First-principles data

Q: What does DFT (r2SCAN) give for Ta6CN2 [P-31m]?
A: The average partial charge on tantalum by Bader partitioning is 0.98 e, the average partial charge on carbon by Bader partitioning is -2.11 e and the average partial charge on nitrogen by Bader partitioning is -1.87 e.

Task: estimate the DFT (r2SCAN) result for Ti3Al [I4/mmm].
Answer: resistivity–mean free path product along the worst axis 38.4 ×10⁻¹⁶ Ω m²

Q: What does DFT (r2SCAN) give for Sr2GaSi [P2_1/m]?
A: The reflectance at 450 nm is 43 %, the reflectance at 550 nm is 40 %, the reflectance at 633 nm is 45 % and the reflectance at 650 nm is 43 %.

Q: What does DFT (r2SCAN) give for CaScPt2Ga [I-4m2]?
A: The bulk modulus is 104 GPa.

Task: estimate the DFT (r2SCAN) result for Sc5MgAs6 [C2/m].
Answer: scandium 3d density of states at the Fermi energy per eV per scandium atom 0.13, arsenic 4s density of states at the Fermi energy per eV per arsenic atom 0.003 and arsenic 4p density of states at the Fermi energy per eV per arsenic atom 0.29

Task: estimate the DFT (r2SCAN) result for Y3NiIr [C2/m] (remark: metallic, and in good metals electrons carry most of the heat).
Answer: bulk/shear modulus ratio 3.47, v_l 3.71 km/s, transverse wave speed c_T 1.69 km/s, v_m 1.91 km/s, T_Debye 200 K and lower limit of lattice thermal conductivity 0.49 W m⁻¹ K⁻¹

Task: estimate the r2SCAN+U result for Ba2CeSbO6 [C2/m].
Answer: CB effective mass m_e* at 7° from the a* direction 2.0 m_e, electron m* at 7° relative to the c axis 3.3 m_e and electron effective mass along [010] 3.5 m_e

Q: What does DFT (r2SCAN) give for Sr2PdAuGa4 [Amm2]?
A: The reflectance at 450 nm is 50 %, the reflectance at 550 nm is 45 %, the reflectance at 633 nm is 57 % and the reflectance at 650 nm is 60 %.

Task: estimate the DFT (r2SCAN) result for TaMo [P4/nmm].
Answer: bulk modulus 238 GPa

Q: What does DFT (r2SCAN) give for Nb12MoSn3 [Pmmm]?
A: The reflectance at 450 nm is 55 %, the reflectance at 550 nm is 59 %, the reflectance at 633 nm is 63 % and the reflectance at 650 nm is 64 %.

Task: estimate the DFT (r2SCAN) result for La2GaSn8 [P4/mmm].
Answer: ΔH_f -0.31 eV/atom

Q: What does r2SCAN+U give for CoAuF5 [C2/c]?
A: The electron effective mass along [010] is 3.1 m_e and the electron effective mass m_e* at 3° from a is 5.7 m_e.

Q: What does r2SCAN+rVV10 give for TaMo2Se6 [C2/m]?
A: The average volume of tantalum atoms by Bader partitioning is 13.0 Å^3, the average volume of molybdenum atoms by Bader partitioning is 13.7 Å^3 and the average volume of selenium atoms by Bader partitioning is 26.2 Å^3.

Q: What does r2SCAN+rVV10 give for Na3BaYb2BiSb2 [Amm2]?
A: The absorption cross section per particle volume (C_abs/V) for a small sphere immersed in water, 400 to 700 nm is 7.7 μm²/μm³ and the absorption cross section per particle volume (C_abs/V) for a small sphere immersed in water, 700 to 1350 nm is 2.0 μm²/μm³.

Task: estimate the r2SCAN+rVV10 result for C2H4N8O2Rb2 [P2_1/c].
Answer: n(N 2p) per atom summed over filled states 3.4, occupied N 2p band center relative to the valence band maximum -3.59 eV, n(H 1s) per atom summed over filled states 0.4 and occupied H 1s band center relative to the valence band maximum -6.43 eV

Task: estimate the DFT (r2SCAN) result for Li3Sc2US6 [C2/m].
Answer: magnetisation μ_0M 0.15 T and spin polarisation at the Fermi level 99 %

Task: estimate the DFT (r2SCAN) result for ZnGaAl [C2/m].
Answer: computed bandgap energy 0.00 eV

Task: estimate the DFT (r2SCAN) result for Cs2EuP4O12 [I-4].
Answer: computed bandgap energy 1.04 eV

Task: estimate the r2SCAN+rVV10 result for Sr8As5S [I-4].
Answer: resistivity–mean free path product along the worst axis 52.6 ×10⁻¹⁶ Ω m²

Task: estimate the hybrid DFT (HSE06) result for ZnNiSiO4 [Cmcm].
Answer: computed bandgap energy 4.53 eV

Q: What does r2SCAN+rVV10 give for Ba2In2Bi2As [C2/m]?
A: The barium 5d density of states at the Fermi energy per eV per barium atom is 0.13, the indium 5s density of states at the Fermi energy per eV per indium atom is 0.071, the indium 5p density of states at the Fermi energy per eV per indium atom is 0.23, the bismuth 6s density of states at the Fermi energy per eV per bismuth atom is 0.035, the bismuth 6p density of states at the Fermi energy per eV per bismuth atom is 0.38 and the arsenic 4s density of states at the Fermi energy per eV per arsenic atom is 0.007.

Task: estimate the DFT (r2SCAN) result for KMo2O6F [C2/c].
Answer: cell volume per atom 13.8 Å³ per atom

Q: What does r2SCAN+rVV10 give for C10H4Br4N2 [P-1]?
A: The rigidity modulus is 5.3 GPa, the Young's modulus is 13.5 GPa, the lateral contraction ratio ν is 0.28, the mass per unit volume is 2.58 g cm⁻³, the B is 9.7 GPa and the universal anisotropy is 4.3.

Q: What does r2SCAN+rVV10 give for CsTlHgS2 [P2/c]?
A: The n(Cs 5p) per atom summed over filled states is 6.0, the occupied Cs 5p band center relative to the valence band maximum is -8.37 eV, the n(Tl 6s) per atom summed over filled states is 1.8, the occupied Tl 6s band center relative to the valence band maximum is -4.61 eV, the n(Tl 6p) per atom summed over filled states is 1.3 and the n(Hg 5d) per atom summed over filled states is 9.9.